ZnO | r2SCAN | energy to dissolve one formula unit of the magnesium compound in the host 196 meV per formula unit | energy to dissolve one formula unit of the host in the rock-salt magnesium compound 180 meV per formula unit | energy of the random half-and-half alloy on the host's lattice, above the two compounds 106 meV per formula unit